At the PBEsol level, hexagonal Na3Sb (space group P63/mmc) (remark: without LO-TO splitting) shows an ω_max(Γ) of 204 cm⁻¹.
According to PBEsol, HgAg6Cl8 (space group Fm-3m, no. 225) has a V/N of 22 Å^3/atom.
According to PBE+U, Eu3Pd13B2 (space group P6/mmm, no. 191) has a highest spin magnetic moment among all atomic sites of 6.710 μB.
According to PBE, AuCrTe2 (space group P-3m1, no. 164) (+2% biaxial strain in the (11-20) plane, other dimensions held) has a magnetic moment of 0.8 μB per atom.
According to rSCAN, antiperovskite Ca3PbO (space group Pm-3m, no. 221) (at 3 GPa) (remark: doubtful: the differences between the cells may be largely numerical noise or rounding) has a lowest zone-centre optic mode frequency (negative when imaginary) of 78.50 cm⁻¹.
According to PBEsol, MnFeTi4O8 (space group F-43m, no. 216) (-1% biaxial strain in the (001) plane) has a ρ of 4.794 g/cm3, a mean nearest-neighbour (NN) spacing of 1.975 Å, a shortest Ti–neighbor distance in the first coordination shell of 2.024 Å, a distance from Ti to its farthest first-shell neighbor of 2.039 Å and a strain perpendicular to the (001) plane of 1.417 %.
According to PBE, Mg5HgO6 (space group C2/m, no. 12) has a m_e* of 0.29 m₀.
At the MACE-MPA-0 (machine-learned potential) level, IrCo2 (space group P3m1, no. 156) shows a V/N of 12 Å^3/atom.
At the MACE-MPA-0 (machine-learned potential) level, CdZn2S2Te (space group Imm2, no. 44) shows a G_Hill of 18.22 GPa, a Hill-averaged Young's modulus of 48.84 GPa, a Hill-averaged Poisson ratio of 0.341, a longitudinal wave speed c_L in a polycrystal of 3.952 km/s, a v_t (polycrystal) of 1.943 km/s and an elastic-constant Debye temperature T_D of 222.3 K.
According to SevenNet-0 (machine-learned potential), FeNi2O4 (space group Fd-3m, no. 227) (-0.75% biaxial strain in the (001) plane) has a V/N of 10 Å^3/atom.
At the PBE level, ScGaO3 (space group R3c) shows a V/N of 11 Å^3/atom.
At the PBEsol level, a sheet of TiZrPTe2 shows a density of states within about 0.2 eV of the Fermi energy of 0.473 states/eV per atom.